Computed values

FeSrCO₂ [P4/mmm], no spin by PBEsol => density of electronic states g(E) within roughly 0.4 eV on either side of the Fermi level 0.861 states/eV per atom
Sn₄VS₉Se [P3m1] by LDA => density of electronic states g(E) within roughly 0.4 eV on either side of the Fermi level 0.204 states/eV per atom, spin polarization near the Fermi level 66.60 %, maximum atom-resolved spin moment 1.096 μ_B